{"compound": "AgP2Se2Tl3", "space_group": "P-4m2", "method": "GGA-PBEsol", "remark": "doubtful", "mean lattice thermal conductivity at 300 K [W/(m K)]": 2.689, "lattice thermal conductivity across the c axis at 300 K [W/(m K)]": 3.010, "mean lattice thermal conductivity at 300 K with a single isotope of each element [W/(m K)]": 2.699}